{"formula": "Sr3N2", "sg": "Ia-3", "xc": "r²SCAN+rVV10", "density [g/cm³]": 4.25, "energy above competing phases [meV/atom]": 14, "cohesive energy [eV/atom]": 3.80}
{"formula": "Mg2PbN", "sg": "P63/mmc", "xc": "r²SCAN", "density [g/cm³]": 6.37, "energy above competing phases [meV/atom]": 52, "cohesive energy [eV/atom]": 3.31, "states at Fermi level [per eV per atom]": 0.31}
{"formula": "TiZnGd₂O₆", "sg": "P2₁/c, #14", "xc": "r²SCAN+U", "density [g/cm³]": 7.46, "energy above competing phases [meV/atom]": 15}
{"formula": "Cd3ZnSe4", "sg": "P-43m", "xc": "r²SCAN", "density [g/cm³]": 5.49, "energy above competing phases [meV/atom]": 9, "cohesive energy [eV/atom]": 2.63}
{"formula": "NbBa₂O₄", "sg": "I4/mmm, #139", "xc": "GGA-PBEsol", "density [g/cm³]": 6.52, "energy above competing phases [meV/atom]": 5, "states at Fermi level [per eV per atom]": 0.37}
{"formula": "LiMnVO4", "sg": "Cmcm", "xc": "r²SCAN+U", "density [g/cm³]": 3.71, "energy above competing phases [meV/atom]": -5}
{"formula": "YAgGa", "sg": "C2/m", "xc": "r²SCAN", "density [g/cm³]": 7.02, "energy above competing phases [meV/atom]": 29, "cohesive energy [eV/atom]": 3.82, "states at Fermi level [per eV per atom]": 0.43}
{"formula": "SnTi₂N", "sg": "P6₃/mmc, #194", "xc": "r²SCAN", "density [g/cm³]": 6.55, "energy above competing phases [meV/atom]": 9, "cohesive energy [eV/atom]": 5.51, "states at Fermi level [per eV per atom]": 0.72}
{"formula": "ZrSc₄N₄", "sg": "C2/m, #12", "xc": "r²SCAN", "density [g/cm³]": 4.65, "energy above competing phases [meV/atom]": 18, "cohesive energy [eV/atom]": 6.48, "states at Fermi level [per eV per atom]": 0.24}
{"formula": "cryolite-type sodium hexafluoroindate", "xc": "r²SCAN", "density [g/cm³]": 3.72, "energy above competing phases [meV/atom]": -25, "cohesive energy [eV/atom]": 4.04}
{"formula": "Ag₈Se", "sg": "Cmmm, #65", "xc": "r²SCAN+rVV10", "density [g/cm³]": 9.49, "energy above competing phases [meV/atom]": 39, "cohesive energy [eV/atom]": 3.12, "states at Fermi level [per eV per atom]": 0.22}
{"formula": "ikunolite (Bi₄S₃)", "xc": "r²SCAN+rVV10", "density [g/cm³]": 7.76, "energy above competing phases [meV/atom]": 42, "cohesive energy [eV/atom]": 3.06, "states at Fermi level [per eV per atom]": 0.12, "experiment": "density 7.97 g/cm³ (ikunolite, natural mineral, about 8% of S replaced by Se, X-ray cell)"}